{"formula": "Ta2C", "sg": "P-3m1", "case": "Ti on Ta's site, rich limits set by the pure elements or spontaneous vacancies, ignoring other compounds", "xc": "r2SCAN", "remark": "not checked against measurements", "solution energy (Ta-rich, Ti from bulk Ti) [eV]": -0.25, "solution energy (C-rich, Ti from bulk Ti) [eV]": -1.35}
{"formula": "W (tungsten)", "sg": "Im-3m", "case": "step edge parallel to [01-1] (vicinal tilt toward (111)) between (211) terraces, unreconstructed, one layer high, from the vicinal (855) surface with terraces 11.8 Å wide, mean over the W atoms with 12 neighbours within 3.28 Å", "xc": "PBEsol", "outward displacement from the bulk site (normal to the vicinal surface) [Å]": 0.01, "mean change in its bond lengths from the bulk [%]": -1.0, "centre of its occupied d states (relative to the Fermi level) [eV]": -2.73}
{"formula": "F solute atom at the [1-10]-axis Σ3 symmetric tilt CSL boundary on the (112) plane of bcc Ta", "case": "one solute atom per 0.80 nm²", "xc": "RPBE", "remark": "the same calculation in r2SCAN missed its lab check", "segregation energy from an interstitial site in bulk Ta (negative if bound) (most stable site) [eV]": -0.26}
{"formula": "gaseous Ge(OH)(OiPr)", "case": "name: hydroxo(isopropoxo)germanium", "xc": "G0W0@ωB97X-D3(BJ)//ωB97X-D3(BJ)", "binding energy of occupied level 7 (counted from the highest, with levels of like energy grouped) [eV]": 13.5, "binding energy of occupied level 8 (counted from the highest, with levels of like energy grouped) [eV]": 14.0, "binding energy of occupied level 9 (counted from the highest, with levels of like energy grouped) [eV]": 14.3, "binding energy of occupied level 10 (counted from the highest, with levels of like energy grouped) [eV]": 15.0, "binding energy of occupied level 11 (counted from the highest, with levels of like energy grouped) [eV]": 15.6, "binding energy of occupied level 12 (counted from the highest, with levels of like energy grouped) [eV]": 16.8}
{"formula": "wurtzite aluminum nitride", "case": "Na_Al center, charge +2, spin 1, about C3v symmetry, nucleus: N with 3 Al at 1.91 Å and 1 Na at 2.28 Å, 3.58 Å from the atom with the most spin", "xc": "HSE06", "remark": "the ground state is unsure; may be spin-contaminated", "net p spin on the atom (in its PAW sphere) [electrons]": -0.472}
{"formula": "GaAs(110), with one OH on each top Ga and one H on each top As", "case": "C atom (in C2H5Zn; bonded to 3 H and C) of the adsorbed product of the step O-H* + ZnEt2 → O-ZnEt* + C2H6, coverage 0.74 per nm²", "xc": "PBEsol ΔSCF on r2SCAN+rVV10 geometries", "remark": "its lab check passed, but had no case like this; the surface is metastable, as it has a lower form; the product may have lower forms", "core-level C 1s binding energy (from the vacuum level of the adsorbate-free surface, calibrated to one measured line) [eV]": 289.26}
{"formula": "α-aluminum oxide", "case": "Ca_Al-Zn_Al associate, in its lowest form at each charge", "xc": "r2SCAN", "remark": "the supercell may bias an open shell's anisotropy; not checked against measurements", "lowest principal value of the elastic dipole (positive if it expands the crystal) (charge -1, Fermi level at the valence band top) [eV]": 14.6, "middle principal value of the elastic dipole (positive if it expands the crystal) (charge -1, Fermi level at the valence band top) [eV]": 30.1, "highest principal value of the elastic dipole (positive if it expands the crystal) (charge -1, Fermi level at the valence band top) [eV]": 35.0}
{"formula": "α-cristobalite SiO2(101) with 4.9 single silanols per nm²", "case": "etch step (*O)SiF3 + HBr(g) → *OH + SiBrF3(g) (HBr breaking the last Si-O back bond; once the site has reacted with 2 HF), 1.63 nm² cell", "xc": "rev-vdW-DF2//r2SCAN+rVV10", "remark": "not checked against measurements; a proton is already shared or passed in the adsorbed state", "adsorption energy before reaction (negative if bound) [eV]": -0.38}